Simulation summary

1. WNa3O3N (Pmn21): r²SCAN shifted to the HSE06 gap onset of direct absorption at 1 per μm 5.03 eV, calculated onset above band gap 0.32 eV, onset of direct absorption at 10 per μm 5.62 eV, direct absorption at 589 nm 0.00 per μm, efficiency of an ideal solar cell 0.5 μm thick by direct absorption 0.0 %
2. InAgRuLa2 (P21/m): r²SCAN absorption of a small sphere in water (400 to 700 nm) 16 μm²/μm³, absorption of a small sphere in water (700 to 1350 nm) 5.3 μm²/μm³